First-principles data

## GaGeTe (R-3m)
r²SCAN+rVV10 results
density: 5.40 g/cc
energy relative to competing phases: -3 meV per atom
cohesive energy Ec: 3.48 eV per atom
experimental value: density = 5.46 g/cm³ (rhombohedral, calculated from lattice parameters, X-ray)

## GaTaN2 (P63/mmc)
r2SCAN results
density: 11.60 g/cc
energy relative to competing phases: 302 meV per atom
cohesive energy Ec: 5.80 eV per atom

## chalcopyrite TlAgSe2
r²SCAN+rVV10 results
density: 6.80 g/cc
energy relative to competing phases: 25 meV per atom
cohesive energy Ec: 2.95 eV per atom
Fermi-level density of states: 0.01 per eV per atom

## Sr2Fe3O8 (P-1)
r2SCAN results
density: 4.75 g/cc
energy relative to competing phases: 26 meV per atom
cohesive energy Ec: 5.16 eV per atom

## Y3C2 (P-3m1)
r2SCAN results
density: 4.54 g/cc
energy relative to competing phases: 11 meV per atom
cohesive energy Ec: 5.95 eV per atom
Fermi-level density of states: 0.33 per eV per atom

## Nb3Sb2Te5 (I-43m)
r2SCAN results
density: 7.96 g/cc
energy relative to competing phases: 6 meV per atom
cohesive energy Ec: 4.04 eV per atom

## Sc3GaO6 (Cmc21)
r2SCAN results
density: 4.52 g/cc
energy relative to competing phases: 61 meV per atom
cohesive energy Ec: 6.55 eV per atom

## Ge2VO6 (C2/c)
r²SCAN+U results
density: 4.28 g/cc
energy relative to competing phases: 97 meV per atom

## MgGaAl (Pnma)
r2SCAN results
density: 3.66 g/cc
energy relative to competing phases: -4 meV per atom
cohesive energy Ec: 2.83 eV per atom
Fermi-level density of states: 0.28 per eV per atom

## Ca2Cu2HfS5 (C2/m)
r²SCAN+rVV10 results
density: 4.79 g/cc
energy relative to competing phases: 7 meV per atom
cohesive energy Ec: 5.08 eV per atom

## Sc6NiTe2 (P-62m)
r²SCAN+rVV10 results
density: 5.03 g/cc
energy relative to competing phases: -15 meV per atom
cohesive energy Ec: 4.67 eV per atom
Fermi-level density of states: 1.07 per eV per atom

## Y3AsSe2 (C2/m)
r2SCAN results
density: 5.71 g/cc
energy relative to competing phases: -2 meV per atom
cohesive energy Ec: 5.39 eV per atom
Fermi-level density of states: 0.38 per eV per atom